Computed values

Calculations on a neutral vacant P site (Va$_\text{P}$) (site 2 of 2) in In$_{3}$Ga$_{5}$P$_{2}$As$_{6}$ (space group P1) (32-atom simulation cell) with HSE06 yield a calculated energy separation between the highest filled and lowest empty states of 0.000 eV.
Calculations on K$_{3}$Ag$_{3}$Os$_{3}$I$_{2}$Cl$_{16}$ (space group P1) (large pair separation) with HSE06 yield a calculated energy separation between the highest filled and lowest empty states of 1.238 eV, a total spin moment m$_{s}$ of the cell of 6 Bohr magnetons and a maximum atom-resolved spin moment of 1.371 Bohr magnetons.
Calculations on an As dopant on a P site (As$_\text{P}$) (site 4 of 5) in Ga$_{4}$Al$_{6}$P$_{5}$Sb$_{5}$ (space group Cm) (20% As substitution) with LDA yield a calculated energy separation between the highest filled and lowest empty states of 0.000 eV.
With HSE06, we obtain for a neutral Cu-on-In antisite (Cu$_\text{In}$) in GdCu$_{4}$In (space group F$\bar{4}$3m) (24-atom simulation cell) a calculated energy separation between the highest filled and lowest empty states of 0.000 eV.
Calculations on a neutral In-on-As antisite in In4AsSb3 (space group I-42m) (32-atom cell) with LDA yield a calculated energy separation between the highest filled and lowest empty states of 0.000 eV.
With r2SCAN, we obtain for a Ni dopant on a Co site (Ni$_\text{Co}$) in Ca$_{2}$CoCuN$_{2}$ (space group Pmmm) (1 out of 4) a calculated energy separation between the highest filled and lowest empty states of 0.000 eV.
With MS0, we obtain for AgCuHgSnTe$_{4}$ (space group I$\bar{4}$) a calculated energy separation between the highest filled and lowest empty states of 0.000 eV.
With HSE06, we obtain for the neutral Cs self-interstitial (Cs$_\text{i}$) in Cs$_{2}$SeCl$_{6}$ (space group Fm$\bar{3}$m) (36-atom simulation cell) a calculated energy separation between the highest filled and lowest empty states of 1.419 eV, a total spin moment m$_{s}$ of the cell of 1 Bohr magnetons and a maximum atom-resolved spin moment of 0.448 Bohr magnetons.